DFT results

compound	space group	method	result
Na2ZnFe(PO4)2	P21/c	r²SCAN+U	O 2p electron count per atom (filled states) 5.1; band center ε_2p − E_VBM of occupied O states -4.25 eV
sodium silver bismuth oxide NaAg2BiO4	#129	r2SCAN	O 2p electron count per atom (filled states) 5.0; EF-referenced center of mass of the occupied O 2p partial DOS -3.20 eV